Simulation summary

MgZrPd2 in P4/mmm, #123, Pd(Mg)^{0}, relative to the pure elements, supercell of 32 atoms
functional: PBEsol
formation energy: 0.4 eV

Ti5Te in Cmmm, #65, v(Ti)^{0} (site 2 of 3), Ti-rich limit, 36-atom supercell
functional: HSE06
remark: doubtful: it includes the strain energy of another functional's geometry
formation energy: 2.1 eV

Sr2Pt4NiSi3 in P-4m2, #115, Pt(Si)^{0} (4-fold site), relative to the pure elements, supercell of 30 atoms
functional: PBEsol
formation energy: 0.8 eV

Heusler NbCo2Al, v(Al)^{0}, relative to the pure elements, supercell of 32 atoms
functional: r²SCAN
formation energy: 4.4 eV

TiVZn6 in P-6m2, neutral Zn vacancy (site 2 of 2), 24-atom cell, from the pure elements
functional: r²SCAN
formation energy: 1.0 eV

KGaSb4 in Pnma, #62, v(K)^{0}, relative to the pure elements, supercell of 48 atoms
functional: WC
remark: doubtful: it includes the strain energy of another functional's geometry
formation energy: 2.2 eV

ScFe4Si2 in P42/mnm, #136, Fe(Si)^{0}, relative to the pure elements, supercell of 28 atoms
functional: r²SCAN
remark: doubtful: it relaxed to a cell whose proportions differ from the given one's by over 8%
formation energy: 2.0 eV

In4Ga3As2Sb5 in P1, #1, v(In)^{0} (site 2 of 4), relative to the pure elements, supercell of 28 atoms
functional: PET-OMat-S (machine-learned potential)
formation energy: 0.1 eV

ordered InP0.75As0.125Sb0.125 in Pm, #6, v(P)^{0} (site 2 of 6), relative to the pure elements, supercell of 32 atoms
functional: r2SCAN+D3(BJ)
formation energy: 2.3 eV

TaW4Mo3 in Pmmm, neutral Mo-on-Ta antisite, 32-atom cell, from the pure elements
functional: HSE06
remark: doubtful: it includes the strain energy of another functional's geometry
formation energy: 0.3 eV

SrPt3 in R-3m, #166, v(Pt)^{0} (site 3 of 3), Pt-rich limit, 36-atom supercell
functional: r²SCAN
formation energy: 1.9 eV

Ga6Al2N5P3 in Pm, #6, v(Ga)^{0} (site 2 of 6), relative to the pure elements, supercell of 32 atoms
functional: MACE-MPA-0 (machine-learned potential)
formation energy: 3.6 eV